Computed values

Formula; Space group; Theory; Result; measured
Li2Ba3CuAs3; P3m1; r2SCAN; magnetic moment 0.0 μB per atom; -
MgGaGe; P4/nmm; r2SCAN; "width of the hyperbolic range of photon energy 0.00 eV; chroma C* 2; lightness L* 85; redness a* 1; yellowness b* -2; least plasma energy over polarisations 5.56 eV"; -
SrTlGe; P3m1; r2SCAN; formation energy -0.4 eV per atom; -
MgIn3; Pm-3m; PBEsol; "logarithmic mean energy of the phonons that couple 7.8 meV; London penetration depth without defects 28 nm; coherence length without defects 1204 nm; spread of the superconducting gap over the Fermi surface 42 %; product of λ and the phonons' mean square energy 62 meV²"; -
Th2O2NF; Pmmn; r2SCAN; volume 15 Å³ per atom; -
LiCaCu2N2; P-4m2; r2SCAN; "density 4.23 g/cm³; energy above competing phases 120 meV/atom; cohesive energy 3.84 eV/atom; states at Fermi level 0.34 per eV per atom"; -
RbCdSbTe3; Cmc21; HSE06; calculated least direct gap 1.15 eV; -
thallium(I) fluoride (TlF); Cmcm; r2SCAN+rVV10; "density 9.04 g/cm³; energy above competing phases 22 meV/atom; cohesive energy 3.49 eV/atom"; "TlF (Pbcm): cohesive energy 582 kJ/mol, or 3.02 eV per atom (heats of formation); TlF (orthorhombic, Pbcm): density 8.36 g/cm³"
D022 titanium trialuminide; -; r2SCAN; "density 3.42 g/cm³; energy above competing phases 10 meV/atom; cohesive energy 4.30 eV/atom; states at Fermi level 0.39 per eV per atom"; density 3.4 g/cm³
RbPt4Si4; I4/m; r2SCAN+rVV10; "density 9.92 g/cm³; cohesive energy 5.65 eV/atom; states at Fermi level 0.116 per eV per atom"; -
LiSrBi2I; P4/nmm; r2SCAN, for the best-conducting or the mean polarisation; energy of the lowest plasmon for the best-conducting or the mean polarisation 14.22 eV; -
Pd4CuInGe; P4/mmm; r2SCAN; magnetic moment 0.0 μB per atom; -